Computed values

According to r2SCAN, Ba<sub>3</sub>BiNa<sub>3</sub>Sb<sub>2</sub> (P-62m, hexagonal) has a θ<sub>D</sub> from the mean sound velocity of 201.7 K.